Compound & Symmetry & System & Method & Remark & Result \\
\hline
wurtzite AlN & P63mc & interstitial Al, net spin 1 μB at charge 0 and 0 μB at charge -1, in a metastable form at charge 0 & HISS & - & ΔQ (0/-1) 5.71 amu^½ Å; ΔR$_{max}$ between charge states 0 and -1 0.57 angstrom \\
Ru_i in amorphous Sc$_{2}$O$_{3}$ & - & q = -1, midgap Fermi level, mean over the most stable site in each supercell & DD-PBE0 on r2SCAN geometries & not checked against measurements; a learned potential made the glass & insertion energy relative to an isolated Ru atom -0.62 eV \\
a single Ag adatom on Rh(111) under 3% of biaxial compression & - & - & RPBE & not checked against measurements & E$_{a}$ for hopping along the fast-diffusion direction 0.058 eV \\
a single W adatom on α-cristobalite SiO2(101) with 4.9 Si-H per nm² & - & unreacted with the surface & GGA-PBEsol & the same calculation in r2SCAN+rVV10 missed its lab check; rests on an intact structure that is metastable against reacting with the surface & energy required to remove the adatom from the surface to vacuum as a free atom 0.50 eV \\
monoclinic ZrO$_{2}$ & P2$_{1}$/c & fluorine-chlorine pair ($\mathrm{F_{i}}$–$\mathrm{Cl_{O}}$), charge +1, spin 1/2, on the O site with 3 Zr at a mean 2.09 Å, about C1 symmetry, nucleus: F with 3 Zr at 2.19 to 2.50 Å, 1 O at 2.40 Å and 1 Cl at 2.49 Å, part of the defect, 3.96 Å from the atom with the most spin & PBEsol on HSE06 geometries & this charge is never the stable one & local spin population from Voronoi analysis 0.011 electrons \\
In-Ga-Zn oxide (amorphous, 1:3:6 metal atomic ratio) & - & Ga atom (bonded to 4 O; 3.47 Å from the defect) at interstitial H (charge -1; as a hydroxyl; nearest metals Zn at 2.2 Å, Zn at 2.4 Å, Ga at 2.4 Å, Zn at 2.7 Å and Zn at 2.8 Å) & HSE06 on r2SCAN geometries & such values missed their lab check; a learned potential made the glass; metals trap two of the electrons, and in HSE06 such forms are almost never as stable as charge +1; includes a lasting rearrangement of the glass & ⁷¹Ga quadrupole coupling constant (C_Q) 16.5 MHz \\
gaseous Nb(NMe2)3 & - & name: tris(dimethylamido)niobium & G0W0@ωB97X-D3(BJ)//ωB97X-D3(BJ) & not checked against measurements & ionisation energy of occupied level 1, counted from the highest, degenerate levels grouped 6.0 eV; ionisation energy of occupied level 2, counted from the highest, degenerate levels grouped 6.1 eV; ionisation energy of occupied level 3, counted from the highest, degenerate levels grouped 7.7 eV; ionisation energy of occupied level 4, counted from the highest, degenerate levels grouped 8.1 eV; ionisation energy of occupied level 5, counted from the highest, degenerate levels grouped 8.8 eV; ionisation energy of occupied level 6, counted from the highest, degenerate levels grouped 10.8 eV \\
solid Gd(C11H21Si2)3 (C11H21Si2 has SMILES C[Si](C)(C)c1cc[c-]([Si](C)(C)C)c1) & - & molecular crystal, space group P21/c, Z = 4 in the primitive cell, hypothetical structure based on the Y analogue & rev-vdW-DF2 & - & mean Gd-C bond length 2.723 angstrom; closest intermolecular C···H contact 2.69 angstrom; shortest H···H contact between neighboring molecules 2.26 angstrom; shortest C···C contact between neighboring molecules 3.48 angstrom \\
bare Al(111) surface & - & ordered monolayer of the thiol C7H8S (R-SH → RS* + ½ H2, R = benzyl), molecular coverage 4.15 nm⁻², 2 per periodic cell & r2SCAN+rVV10 on rev-vdW-DF2 geometries & not checked against measurements & work function Φ of the uncoated substrate 4.15 eV \\
LaF3(0001) & - & ligand transfer F* + SiHCl(CH3)2 → H* + SiFCl(CH3)2, which hands H to a top La atom (originally bonded to 9 F), 1.33 nm² cell & r2SCAN+rVV10 & not checked against measurements & energy of adsorption before the reaction step (negative if bound) -0.62 eV; ΔE$_{rxn}$ (separated reactants → separated products) 1.00 eV; energy of reaction from the isolated reactants to the adsorbed products, without desorption 0.34 eV; E$_{des}$ of the gaseous product 0.65 eV \\
Pd_2 cluster on Si(100)-(2×1) with H on both dimer atoms, one apiece & - & lowest-energy structure found, surface reactions included & rev-vdW-DF2 & the same calculation in r2SCAN+rVV10 missed its lab check; an atom lies within the surface; it reacts with the surface, and a lower structure may well be missing & cluster binding energy per atom vs. separated adatoms on the surface (positive = bound) -0.01 eV; formation energy per atom with respect to bulk metal 0.44 eV; E$_{b}$ = (E$_{slab}$ + n E$_{atom}$ − E$_{cluster}$/slab)/n 3.58 eV \\
interstitial H near the interface of amorphous La2O3 on amorphous SiO2 & - & 2.8 Å into the amorphous La2O3 from interface 1, bonded to 1 La + 1 O at charge +1, bonded to 4 La at charge -1 & TASK & one site in one model; the H stays a proton, with its electrons on the stack's own atoms; not converged with the cell's size; its depth differs with its charge; the same calculation in HSE06 missed its lab check & U_eff (q = 0) -2.51 eV \\